DFT results

WMo (space group Cmme), at 12 GPa
functional: EAM (force field)
lowest optical phonon frequency at Γ (imaginary shown as negative): 103.8 cm-1

rock salt AgCl, uniaxial strain ∥ [001]: -1.6%
functional: DFT (PBE)
lowest optical phonon frequency at Γ (imaginary shown as negative): 83.43 cm-1
⟨ε_∞⟩: 4.950
long-wavelength index of refraction (isotropic average): 2.225
Δn (n_e − n_o): 0.038
observed: unstrained AgCl (Fm-3m): refractive index 2 (rounded); unstrained AgCl (NaCl type, Fm-3m): electronic permittivity 4.01

Ta2SrSnO6 (space group P4/mmm, No. 123)
functional: MACE-MPA-0 (machine-learned potential)
lowest optical phonon frequency at Γ (imaginary shown as negative): 57.55 cm-1

hexagonal close-packed Re, +2% (11-20) biaxial strain
functional: EAM (force field)
lowest optical phonon frequency at Γ (imaginary shown as negative): 120.2 cm-1

BN, two-dimensional crystal, ε = +2.4% along the shortest lattice translation, zero transverse strain
functional: Tersoff (force field)
lowest optical phonon frequency at Γ (imaginary shown as negative): 888.7 cm-1

MoW2Si6 (space group C222, No. 21), +2% (001) biaxial strain
functional: DFT (PBEsol)
lowest optical phonon frequency at Γ (imaginary shown as negative): 151.2 cm-1

GeSnO3 (space group Pm-3m, No. 221)
functional: SevenNet-0 (machine-learned potential)
lowest optical phonon frequency at Γ (imaginary shown as negative): -244.0 cm-1

Nb2OC (space group Imm2, No. 44)
functional: SevenNet-0 (machine-learned potential)
lowest optical phonon frequency at Γ (imaginary shown as negative): 114.0 cm-1